{"compound": "amorphous C80Si20 at 2.097 g/cm³", "method": "r²SCAN+rVV10", "remark": "a learned potential made the glass", "elastic modulus [GPa]": 158, "mean coordination number ⟨r⟩": 3.23, "bond length (mean) [Å]": 1.653, "formation energy relative to the pure elements [eV atom⁻¹]": 0.558, "calculated pressure [GPa]": -1.3}
{"compound": "amorphous ZrO2-TiO2 (28 mol% TiO2, balance ZrO2)", "method": "r²SCAN+rVV10", "remark": "a learned potential made the glass", "density ρ [g/cm³]": 5.138, "elastic modulus [GPa]": 141, "mean coordination of the cations": 6.45, "bond length (mean) [Å]": 2.093, "formation energy relative to the pure elements [eV atom⁻¹]": -3.57}
{"compound": "amorphous Se47Te20Sb19Ge14", "method": "r²SCAN with HSE06's shift", "remark": "a learned potential made the glass", "refractive index n at λ = 1550 nm": 3.199}
{"compound": "amorphous Si70B30 oxide", "method": "r²SCAN", "remark": "a learned potential made the glass", "DC dielectric constant": 3.66}